Simulation summary

In the lab, bulk TaB2 (P6/mmm) shows a band gap of 0 eV (metallic, no gap). According to hybrid DFT (HSE06), AlB2-type tantalum diboride (10-11) (16.6 Å film) has a calculated band gap of 0.00 eV.
According to hybrid DFT (HSE06), orthorhombic ordered Cd0.5Zn0.5S (110) (Pmn21) (10.2 Å film) has a calculated band gap of 2.83 eV.
At the r2SCAN+SOC level, tetragonal potassium uranate (001) (I4/mmm) (6.6 Å film) shows a calculated band gap of 1.71 eV.
At the HISS level, K3BP2 (C2/c) shows a calculated band gap of 2.60 eV.
According to PBEsol+DMFT, the (100) surface of IrRhCo2 (I-4m2) (5.4 Å film) has a calculated band gap of 0.00 eV.
According to vdW-DF, trigonal RhCoCu2Al6 intermetallic (P3m1) has a calculated band gap of 0.00 eV.
According to hybrid DFT (HSE06), a (001)-oriented surface of monoclinic Pt4AuSn intermetallic (P21/m) (20.8 Å film) has a calculated band gap of 0.00 eV.
At the DFT (r2SCAN) level, monoclinic Sr2AuCu intermetallic (P21/m) shows a calculated band gap of 0.00 eV.
According to hybrid DFT (HSE06), La2Ni (C2/m) has a calculated band gap of 0.00 eV.
According to r2SCAN+SOC, the (100) surface of LaSc2Ga2 (I4/mmm) (8.8 Å film) has a calculated band gap of 0.00 eV.
At the hybrid DFT (HSE06) level, orthorhombic Mn2FeNiGe2 (manganese iron nickel germanide) (Amm2) shows a calculated band gap of 0.00 eV.
At the LDA+U level, a (100)-oriented surface of tetragonal MgNd2Ni2 intermetallic (P4/mbm) (3.7 Å film) shows a calculated band gap of 0.00 eV.
At the hybrid DFT (HSE06) level, monoclinic ordered Mg0.2Hg0.8Se0.1S0.7Te0.2 (C2) shows a calculated band gap of 0.34 eV.
According to WC, the (101) surface of BaMgAu (P4/nmm) (7.9 Å film) has a calculated band gap of 0.00 eV.
According to r2SCAN+D3(BJ), monoclinic ordered SnSSe0.5Te0.5 (Pm) (remark: doubtful: the gap is so narrow that the bands may be crossed or inverted) has a calculated band gap of 0.14 eV.
At the MN12-SX level, LaSiO3F (P-62m) shows a calculated band gap of 5.22 eV.
At the BEEF-vdW level, Fe2Ni7 (P-31m) shows a calculated band gap of 0.00 eV.
According to HISS, monoclinic disodium cyanamide (C2/m) has a calculated band gap of 4.87 eV.
At the DFT-PBEsol level, PrCoGe (P4/nmm) shows a calculated band gap of 0.00 eV.
At the PBEsol+DMFT level, tetragonal RuGeSi (P4/nmm) shows a calculated band gap of 0.00 eV.
According to HSE12s, tetragonal CaCo2B2N (100) (I4/mmm) (5.1 Å film) has a calculated band gap of 0.00 eV.
According to hybrid DFT (HSE06), a (10-10)-oriented surface of hexagonal Sc3AgAl3Ge2 (scandium silver aluminum germanide) (P-62m) (11.7 Å film) has a calculated band gap of 0.00 eV.
At the v2-sregTM level, a (100)-oriented surface of tetragonal SrRuNiSi2 (strontium ruthenium nickel silicide) (I-4m2) (8.0 Å film) shows a calculated band gap of 0.00 eV.
According to GW (G0W0@r2SCAN), a 2D sheet of hexagonal ordered InTe0.5Se0.5 (P63mc) (2 layers) has a calculated band gap of 1.91 eV.